Simulation summary

Crystal & Space group & System & Functional & Remark & Result \\
\hline
CsTcCl6 & R-3m & Rb-for-Cs substitution (RbCs), 1-in-4 replacement & optB88-vdW & doubtful: the average over energy may be far from the value at the Fermi level itself, and can even change the other way & near-Fermi-level density of states (DOS, window half-width ≈ 0.4 eV) 0.862 states/eV per atom \\
Ba2PtAuAl4 & Amm2 & (010) facet, 6.4-Å-thick slab & r2SCAN & - & near-Fermi-level density of states (DOS, window half-width ≈ 0.2 eV) 0.511 states/eV per atom \\
BaCaCoN2 & C2/m & - & r2SCAN & - & lattice constant a 12.38 angstrom; length of lattice vector b 4.952 angstrom; length of lattice vector c 8.270 angstrom; mass density 4.581 g/cm3; mean NN distance 2.120 angstrom; conventional unit-cell parameter β 130.9 ° \\
Ba2MgBi2 & Cmc21 & (110) facet, 14.4-Å-thick slab & HSE06 & - & conduction band minimum below the vacuum level 2.08 eV \\
hexagonal tungsten carbide & P-6m2 & Cd-for-W substitution (CdW), 1-in-18 replacement & HSE06 & - & substitution energy 6.72 eV \\
Ti2RuB2 & P4/mbm & (100) facet, 5.8-Å-thick slab & HSE06 & doubtful & work function 3.79 eV \\
LaSO & Cmce & (110) surface, 5.4 Å film & HSE06@PBE & - & valence band maximum below the vacuum level 4.65 eV \\
Mg3VRh4 & P4/mmm & - & PET-OMat-S (machine-learned potential) & - & bulk modulus B_0 126 GPa \\
LiZnCl3 & - & sheet & HSE06 & - & conduction band minimum below the vacuum level 2.55 eV \\
WMoSTe3 & Cm & I-for-Te substitution (ITe) (site 1 of 3), 1-in-12 replacement & r2SCAN+rVV10 & doubtful & total magnetization of the cell 1 μ_B; max. atomic spin moment m_s 0.628 μ_B \\
VWSn & I4/mmm & - & PBEsol+DMFT & - & maximum PM-phase persistent d-shell moment 0.373 μ_B; maximum short-time (τ = 0) d-shell moment 1.883 μ_B; effective mass enhancement 1.277 \\
MgScTaO5 & Amm2 & S substituting for O (site 2 of 6), 1 in 30 & DD-PBE0 & - & computed widest gap in the density of states around E_F 5.676 eV; computed energy of the lowest unoccupied state relative to the highest occupied state 5.676 eV \\
Pb5HgTe6 & C2/m & (010) facet, 20.3-Å-thick slab & HISS & - & valence band maximum below the vacuum level 5.00 eV \\
SnPbSi4CGe5 & R3 & - & PET-OMat-S (machine-learned potential) & - & C44 32.96 GPa; highest Gamma-point phonon wavenumber of the calculated cell 577.8 cm-1; Poisson's ratio from the Hill-averaged bulk and shear moduli 0.269; aggregate compressional wave velocity V_P 4.672 km s⁻¹; transverse wave speed c_T in a polycrystalline solid 2.627 km s⁻¹; θ_D from elastic constants 310.6 K \\
TiRu2Pt2Al3 & P4mm & Mn-for-Ru substitution (MnRu) (next to 4 Al, 1 Pt, 5 Ru and 4 Ti), 1-in-8 replacement & HSE06 & - & near-Fermi-level density of states (DOS, window half-width ≈ 0.4 eV) 0.205 states/eV per atom \\
CmPd3 & Pm-3m & (111) facet, 7.1-Å-thick slab & LDA & not the ground state & magnetic moment per atom 1.77 μB per atom \\